First-principles data

β-K2Te2 (space group P63/mmc)
functional: r²SCAN + SOC
valence spin splitting: 0.00 meV
valence spin splitting coefficient α: 0.00 eV Å
conduction spin splitting: 0.00 meV
conduction spin splitting coefficient α: 0.00 eV Å

CsK2NpCl6 (space group No. 14)
functional: r²SCAN+U
band centre from the valence band top (filled shells, Np 5f): -0.26 eV
electrons per atom (filled shells, Cl 3p): 5.6
band centre from the valence band top (filled shells, Cl 3p): -3.07 eV

Hf8C3N4 (space group C2/m)
functional: r²SCAN
permittivity at 633 nm (ε1): -3.7
permittivity at 633 nm (ε2): 15

Ba5La3S8 (space group R-3m)
functional: r²SCAN+rVV10
states at the Fermi level: 0.36 per eV per atom